TASK on r2SCAN geometries predicts that 4H-SiC (P63mc) with Ti on 6.25% of the C sites (3.0×10²¹ cm⁻³) (periodic array of neutral dopants, site beside 4 Si (quasi-cubic), at the undoped r2SCAN lattice, site symmetry m, no spin-orbit coupling) (remark: not checked against measurements; the structure may be peculiar to so small a cell) has a theoretical mean energy of the third-lowest impurity band in the gap (above the valence band edge) of 2.40 eV, a theoretical bottom of the third-lowest impurity band in the gap (above the valence band edge) of 1.95 eV, a theoretical top of the third-lowest impurity band in the gap (above the valence band edge) of 2.77 eV, a filling of the third-lowest impurity band in the gap of 100 %, a share on Ti of the third-lowest impurity band in the gap of 56 % and a share on Ti's neighbors of the third-lowest impurity band in the gap of 19 %.
optB86b-vdW gives a stack of MoS2, WS2 and WS2 (bottom to top) in AbA BaB AbA stacking (sites lettered from the bottom, anions in capitals, strained to a common lattice) (remark: not checked against measurements; this method probably binds layers somewhat too strongly) an interlayer binding energy per van der Waals gap of 25.27 meV/Å².
HSE06 on r2SCAN geometries predicts that a Ga atom (bonded to 4 O; 3.25 Å from the defect) at an O vacancy holding one H (charge -1; as H on metal; the missing O was bonded to 3 Ga; nearest metals Ga at 1.9 Å, Ga at 2.1 Å, Ga at 2.2 Å, Ga at 3.2 Å and Ga at 3.3 Å) in amorphous In-Ga oxide (In:Ga = 1:5) (remark: such values missed their lab check; a learned potential made the glass; metals trap two of the electrons, and in HSE06 such forms are almost never as stable as charge +1) has a ⁷¹Ga quadrupolar coupling constant C_Q of -17.4 MHz.
r2SCAN on HSE06 geometries gives Mg on Al's site next to Mg on Al's site in theta-Al2O3 [C2/m] (charge 0, spin 1, on the Al site with 6 O at a mean 1.93 Å and the Al site with 6 O at a mean 1.93 Å, about Ci symmetry, nucleus: Al with 4 O at 1.73 to 1.82 Å, 1.82 Å from the atom with the most spin, mean of 2 alike) (remark: the isotropic part lacks core polarization) a ²⁷Al isotropic hyperfine coupling constant of -9.99 MHz and a ²⁷Al anisotropic hyperfine constant b (A∥ = a + 2b) of 0.47 MHz.
optB88-vdW//rev-vdW-DF2 predicts that Hf(NH)F(ads) → HfNF(ads) + H(ads) on HfN(100) with mixed Hf/N termination (remark: this method puts whole depositions too far uphill) has a ΔE_rxn (species adsorbed separately) of 0.30 eV.
LC-ωPBE-D3(BJ)/SMD//B3LYP-D4 gives aqueous Al-Sb scission with HCl as the etching species (Al(OH)2(H2O)-SbH2 cluster for AlSb) (3 further explicit waters, etchant at 1 mol/L, its parts already together, a path on which the metal first binds the new group) (remark: this method missed its lab check; includes the metal's uptake of water; the metal may hold too few waters) a G_rel of the reactant complex (RC) at 25 °C, with the infinitely separated reactants set to zero of -31.6 kJ mol⁻¹, a ΔG(isolated reactants → transition state 2) for cleavage of the Al–Sb bond at 25 °C of 5.9 kJ mol⁻¹, a Gibbs energy of the second intermediate relative to the separated reactants (with the bond broken and a new group other than water on the metal, 25 °C) of -19.9 kJ/mol and a G_rel of the 3rd TS (H transfer, T = 25 °C, zero at separated reactants) of -11.1 kJ mol⁻¹.
r2SCAN+rVV10 predicts that the reaction Ti-O + NH3 → Ti-NH2 + H-O of one molecule with one Ti-O bond in a-TiSi2O6 (at one 1.82 Å bond picked for a low transition state, with the attacked Ti bonded to 4 O, and the leaving O to 2 Ti at an angle of 131° to the bond) (remark: a learned potential made the glass) has a ZPE correction to the energy of the reactant complex (relative to the isolated molecule and pristine glass) of 0.14 eV.
GGA-PBEsol predicts that a supported Nb_4 cluster on the θ-TaN(0001) surface with a complete NH layer in the next N positions (remark: an idealized termination; the same calculation in r2SCAN+rVV10 missed its lab check; reactions weren't searched for, so a lower one may exist) has an energy difference E(surface bonds broken) − E(lowest intact form) of -6.72 eV.
PBEsol on HSE06 geometries predicts that v_As-Be_Ga in ZB gallium arsenide (charge -1, spin 1/2, about Cs symmetry) (remark: this charge is never the stable one) has a spin population summed over all As atoms of 0.37 electrons, a spin population summed over all Be atoms of 0.00 electrons and a spin population summed over all Ga atoms of 0.63 electrons.
GGA-PBEsol gives the band of the antisymmetric C-H stretch of CH3 bonded to Si (6 modes per cell) at the reacting site after the step N-H* + SiMe3(NMe2) → N-SiMe3* + HNMe2 on aminated monoclinic HfO2(001) with surface densities of 3.8 bridging NH2/nm² and 3.8 bridging OH/nm² (1.1 nm² cell) (remark: such values missed their lab check in r2SCAN+rVV10; the product may have lower forms) a harmonic band position averaged over modes with intensities as weights of 3031 cm^-1.
r²SCAN predicts that C on O's site in HfZrO4 [Pc] (on the O site with 1 Hf + 2 Zr neighbours at a mean 2.11 Å, net spin 1 μB at charge +1 and 0 μB at charge 0, in a metastable form at charge +1) (remark: one charge is never the lowest (negative U)) has a mass-weighted displacement ΔQ between charge states +1 and 0 of 2.53 amu^½ Å and a largest shift in atomic position between the relaxed +1 and 0 charge states of 0.13 angstrom.
detailed balance with unit sticking on rev-vdW-DF2 gives Al(CH3)2Cp adsorbed on Al-terminated D023-ZrAl3(110) (remark: this method missed its lab check on binding energies; some starts fell apart, so it may be short-lived) a log₁₀ of the desorption rate coefficient in s⁻¹ at 200 °C of 4.2, a log₁₀ of the desorption rate coefficient in s⁻¹ at 300 °C of 6.7 and a log₁₀ of the desorption rate coefficient in s⁻¹ at 400 °C of 8.5.
r²SCAN predicts that an In atom (bonded to 6 O; 2.89 Å from the defect) at an O vacancy holding one H (charge -1; as H on metal; the missing O was bonded to 2 Ga and 1 Zn; nearest metals Ga at 1.5 Å, Ga at 1.5 Å, Zn at 2.0 Å, Zn at 3.8 Å and In at 3.8 Å) in amorphous InGaZnO4 (remark: not checked against measurements; a learned potential made the glass; metals trap two of the electrons, and in HSE06 such forms are almost never as stable as charge +1; without the cell's charged background, about 0.2 eV higher per unit of positive charge; with the core hole its sign may differ) has an initial-state chemical shift of the In 1s binding energy from its mean in the defect-free film of -0.14 eV and an initial-state chemical shift of the In 1s XPS binding energy from the same atom's defect-free value of 0.02 eV.
rev-vdW-DF2 gives Al(N(CH3)2)2(EtCp) adsorbed on Al-terminated Ni2Al3(10-11) (remark: an adsorbate's ring lies on the surface, and has nearly left its metal) an adsorption zero-point energy difference, adsorbed minus free state of 0.02 eV, an adsorption-induced work function shift Δφ for a surface area of 1.93 nm² per adsorbate of -0.74 eV and a maximum harmonic vibrational wavenumber of the adsorbate of 3063 cm^-1.
HSE06-D3(BJ) on r2SCAN+rVV10 geometries gives the SnSSe-on-SnSe2 bilayer, AbC CbA stacked, with the SnSSe layer ordered Se-Sn-S upward (sites lettered from the bottom, anions in capitals, strained to a common lattice) (remark: not checked against measurements; sensitive to the layer spacing, which this method didn't relax) an E_tot − E_tot(AbC AcB stacking) of 138.36 meV per unit cell.
HSE06-D3(BJ)//r2SCAN+rVV10 predicts that the etch step (*Ge)GeH(OH)2 + HCl(g) → *GeH + GeHCl(OH)2(g) (HCl breaking the last Ge-Ge back bond) on slab of Ge(111) whose top-layer atoms are each capped with one H (1.25 nm² cell) (remark: its k-points omit Γ, so the gap may be too wide) has a slab LUMO energy vs. vacuum after reaction, with any gas-phase product removed of -3.05 eV.